| crystal | space group | method | energy of mixing from Ge3As2P and Ge3As2Sb in the C2/m structure [meV/atom] |
|---|---|---|---|
| Ge$_6$As$_4$SbP | No. 8 | HSE06+D3 | 5.199 |